Calculated properties

## ordered LaGa0.8Al0.2 (space group P4/mmm, tetragonal), (101)-oriented surface, 3.6 Å film
r2SCAN results
surface energy: 1.10 J/m²

## VSn (space group I4/mmm, tetragonal), (101)-oriented surface, 12.4 Å film
r2SCAN results
surface energy: 1.49 J/m²

## Ag6Al (space group R-3), (0001) surface, 9.3 Å film
r2SCAN+SOC results
remark: doubtful: it includes the strain energy of another functional's geometry
surface energy: 0.95 J/m²

## BaMg2Ag2Ga2 (space group R-3m, rhombohedral), (10-11)-oriented surface, 3.9 Å film
optPBE-vdW results
remark: doubtful: it includes the strain energy of another functional's geometry
surface energy: 0.78 J/m²

## Ga4AlSb5 (space group I-4), (100) surface, 9.7 Å film
WC results
remark: doubtful: it includes the strain energy of another functional's geometry
surface energy: 0.69 J/m²

## RuNi2Cu (space group P-6m2, hexagonal), (11-20)-oriented surface, 6.4 Å film
SevenNet-l3i5 (machine-learned potential) results
surface energy: 2.10 J/m²

## Mg2CdO3 (space group Cc, monoclinic), (010)-oriented surface, 5.0 Å film
HSE06 results
surface energy: 1.15 J/m²

## BaAgGaGe2 (space group I-4m2), (100) surface, 4.6 Å film
PBEsol results
surface energy: 0.76 J/m²

## BaZrO3 (space group R-3c, rhombohedral), (11-20)-oriented surface, 8.9 Å film
HSE06 results
surface energy: 1.23 J/m²

## Pd2Si (space group P4/nmm, tetragonal), (100)-oriented surface, 9.3 Å film
LDA results
remark: doubtful: it includes the strain energy of another functional's geometry
surface energy: 1.75 J/m²

## BaSrCdAs2 (space group Cmc21, orthorhombic), (100)-oriented surface, 4.5 Å film
PBEsol results
surface energy: 0.72 J/m²

## SrZnSn2 (space group P21/m, monoclinic), (010)-oriented surface, 6.8 Å film
r2SCAN results
remark: doubtful: the reference from which the result counts may be unsound
surface energy: 0.65 J/m²

## KPbF2Br (space group Cmcm, orthorhombic), (100)-oriented surface, 8.9 Å film
r2SCAN+SOC results
remark: doubtful: it includes the strain energy of another functional's geometry
surface energy: 0.33 J/m²

## Y6GaAs2 (space group P-62m, hexagonal), (10-10)-oriented surface, 20.3 Å film
r2SCAN+SOC results
remark: doubtful: it includes the strain energy of another functional's geometry
surface energy: 0.69 J/m²

## BaAg2In2 (space group P4/nmm, tetragonal), (100)-oriented surface, 9.5 Å film
PET-OMAD-S (machine-learned potential) results
remark: doubtful: the cells may differ in a second way, such as a distortion that only some of them made, so their differences needn't come from the stated change
surface energy: 0.64 J/m²

## InSiO3 (space group P-31m, trigonal), (11-20)-oriented surface, 7.1 Å film
r2SCAN+D4 results
surface energy: 1.16 J/m²

## CaAg2Ga2 (space group P4/nmm, tetragonal), (100)-oriented surface, 6.4 Å film
r2SCAN results
remark: doubtful: it includes the strain energy of another functional's geometry
surface energy: 0.91 J/m²

## Ti3CuAl2 (space group P2/m, monoclinic), (001)-oriented surface, 20.5 Å film
PBEsol results
surface energy: 1.93 J/m²

## SrScPt2Zn (space group I-4m2, tetragonal), (100)-oriented surface, 6.3 Å film
r2SCAN results
surface energy: 1.13 J/m²

## Sr2LaF8 (space group Immm, orthorhombic), (001)-oriented surface, 6.1 Å film
r2SCAN results
surface energy: 0.73 J/m²

## ordered Cd0.4Zn0.6Se0.4Te0.6 (space group Cm, monoclinic), (010)-oriented surface, 4.3 Å film
r2SCAN results
surface energy: 0.27 J/m²

## ordered CdSn0.5Si0.5P2 (space group I-4, tetragonal), (100)-oriented surface, 8.6 Å film
HISS results
remark: doubtful: it includes the strain energy of another functional's geometry
surface energy: 0.99 J/m²

## SrFe2ZrO6 (space group Pmn21, orthorhombic), (010)-oriented surface, 11.0 Å film
CHGNet 0.3.0 (machine-learned potential) results
remark: not the ground state
surface energy: 0.62 J/m²

## CrMoCN (space group P3m1), (11-20) surface, 4.2 Å film
LDA results
remark: doubtful: it includes the strain energy of another functional's geometry
surface energy: 3.19 J/m²

## MgIrGe (space group P4/nmm), (001) surface, 12.3 Å film
HSE03 results
remark: doubtful: it includes the strain energy of another functional's geometry
surface energy: 0.84 J/m²

## ordered Hf0.2Zr0.8C (space group I4/mmm, tetragonal), (110)-oriented surface, 9.3 Å film
r2SCAN results
surface energy: 1.76 J/m²

## SrMgGe (space group Pnma, orthorhombic), (001)-oriented surface, 12.7 Å film
r2SCAN results
surface energy: 0.76 J/m²

## NbWSi2C4 (space group P3m1), (11-20) surface, 4.7 Å film
PET-OMat-S (machine-learned potential) results
surface energy: 1.93 J/m²

## PdNiSn2 (space group P-3m1, trigonal), (10-10)-oriented surface, 10.4 Å film
SevenNet-0 (machine-learned potential) results
surface energy: 0.71 J/m²

## Ti2CoNiSi2 (space group Pmc21, orthorhombic), (010)-oriented surface, 13.8 Å film
PBEsol results
surface energy: 2.86 J/m²

## Nb8Rh (space group I4/mmm, tetragonal), (110)-oriented surface, 20.5 Å film
PET-MAD-S 1.6 (machine-learned potential) results
surface energy: 2.57 J/m²

## BaMg2AuAg (space group I4mm, tetragonal), (100)-oriented surface, 4.5 Å film
HSEsol results
remark: doubtful: it includes the strain energy of another functional's geometry
surface energy: 0.72 J/m²